DFT results

| Formula | Symmetry | System | Theory | Mean Te 3d5/2 core-level binding energy from core-hole calculations [eV] | Maximum Te 3d5/2 BE difference between sites [eV] |
|---|---|---|---|---|---|
| Sb(TeO$_{3}$)Cl | Pnma, #62 | element: Te | r²SCAN, with a core hole | 575.15 | 0.00 |